Simulation summary

formula, space group, theory, remark, energy of formation [eV/atom]
TiWCo₃, Cc, GAM, doubtful: it includes the strain energy of another functional's geometry, 0.20
TiSnPtSe₆, P3m1, SevenNet-0 (machine-learned potential), doubtful: it includes the strain energy of another functional's geometry, -0.60
delafossite GaAgO₂, R-3m, SevenNet-l3i5 (machine-learned potential), -, -1.24
TiIr₂, Cmmm, OFR2, -, -0.82
Zr₂IrPt₃Si₄, P-4m2, HSE06, doubtful: it includes the strain energy of another functional's geometry, -1.12
SrPb₂Te₃, P-3m1, HSE06, -, -0.95
Ta₂CoNiSi₄, Pm, SevenNet-l3i5 (machine-learned potential), -, -0.37
BaWN₃, C2/m, LAK, doubtful: it includes the strain energy of another functional's geometry, -0.81
CoNi₂In₃, P-3m1, GGA-PBEsol, -, -0.04
HgBe₃S₃Te, P3m1, r²SCAN, -, -0.63
Ti₃Nb₃Pd₂, R32, LDA, doubtful: it includes the strain energy of another functional's geometry, -0.30
CoPt5Si3, I-4m2, HSE06, -, -0.75
La₂NiPtGa₄Al₈, I4/mmm, r2SCAN+rVV10, -, -0.69
Ti2Rh8Zn3InGa2, I4/mmm, LDA, doubtful: it includes the strain energy of another functional's geometry, -0.68
FrRb₂TaTe₄, I-42m, SOGGA11, -, -0.83
YSnGe, P63/mmc, GGA-PBEsol, -, -0.43
Hf₄Si₂AsS, P-6m2, r²SCAN, -, -1.01
Pd₉CuSn₂, P4/mmm, r²SCAN, -, -0.33
BaNiGe₂, Cmcm, LDA, -, -0.54
CaCdAs, C2/m, HSE06, -, -0.82
ScTaCoSi₂, C2/m, TPSS, doubtful: it includes the strain energy of another functional's geometry, -0.74
Fe5NiPt6, Immm, GGA-PBEsol, not the ground state, -0.19
Cu₄FeSi₂S₇, C2, WC, not the ground state; doubtful: it includes the strain energy of another functional's geometry, -0.46
TiVB₂, P2₁/c, r²SCAN, -, -0.88